{"formula": "amorphous SiO2 with 4.1 F per nm²", "case": "Al atom (bonded to 2 C and Cl, and to F of the surface) of intact adsorbed AlMe2Cl, coverage 0.69 per nm²", "xc": "PBEsol ΔSCF on r²SCAN+rVV10 geometries", "remark": "not checked against measurements; one small patch, and a learned potential made the glass; the surface is metastable, as it has a lower form; at best metastable, as a reacted form is lower", "ΔE_B(Al 2p3/2) relative to gaseous Me2AlCl (reference Al bound to 2 C and Cl) [eV]": -0.93}
{"formula": "HfZrO4", "sg": "Pc", "case": "F on O's site next to interstitial H, on the O site with 1 Hf + 2 Zr neighbours at a mean 2.11 Å, net spin 0 μB at charge +2 and 1 μB at charge +1", "xc": "DFT (r2SCAN)", "remark": "one charge is never the lowest (negative U); the pair isn't bound at some charges; from an extrapolated curve; such barriers missed their lab check, and real ones can be far lower", "classical electron trapping barrier from configuration-coordinate potential energy curves, defect charge +2 before capture [eV]": 0.04, "Marcus activation energy for electron capture by the defect in charge state +2 [eV]": 0.08}
{"formula": "amorphous indium gallium zinc oxide with an atomic ratio of In:Ga:Zn = 1:3:2", "case": "In atom (bonded to 5 O; 3.59 Å from the defect) at interstitial H (charge -1; as a hydroxyl; nearest metals Ga at 2.4 Å, Zn at 2.4 Å, In at 2.7 Å, Ga at 3.0 Å and Ga at 3.0 Å)", "xc": "LAK on r²SCAN geometries", "remark": "such values missed their lab check, which had only other elements; a learned potential made the glass; metals trap two of the electrons, and in HSE06 such forms are almost never as stable as charge +1; the sign means little, as η is near 1", "¹¹⁵In nuclear quadrupole coupling constant (C_Q) [MHz]": -225}
{"formula": "H_i defect in amorphous In-Ga-Mg oxide, cation ratio In:Ga:Mg = 1:1:1", "case": "number of atoms: 154, sample index: 4", "xc": "DFT (r2SCAN)", "remark": "a learned potential made the glass; not checked against measurements; the RPA puts such levels lower in energy", "E_CBM − ε(+1/-1) for the lowest-energy site at each q (hydride only at q = -1) [eV]": -0.75, "+1/-1 transition level depth below the conduction band edge, from the global-minimum site of each charge state [eV]": -0.43}